DFT results

amorphous Ga-Zn mixed oxide with a molar Ga-to-Zn ratio of 1:2, O atom (bonded to 3 Ga at 1.84 to 1.96 Å), sample 5, generated by quenching, no defect introduced by DFT-r2SCAN (remark: such values missed their lab check; a learned potential made the glass) -> ¹⁷O quadrupole coupling constant (C_Q) 4.24 MHz, electric-field-gradient (EFG) asymmetry η 0.50